DFT results

Crystal	Symmetry	Functional	Shear elastic modulus [GPa]	Young's modulus E [GPa]
In3GaSb4	I-42m	r2SCAN+rVV10	25	64
yttrium scandium nitride YSc5N6	#12	DFT-r2SCAN	156	373
bismuth indium oxide BiInO4	#65	DFT-r2SCAN	65	172
molybdenum iron silicide MoFeSi	#62	DFT-r2SCAN	101	260